Calculated properties

formula	space group	theory	electric field gradient Vzz at Pt [×10²¹ V/m²]	asymmetry parameter of the electric field gradient at Pt
Ba2Pt6GeB	R-3m	r2SCAN	-18.5	0.16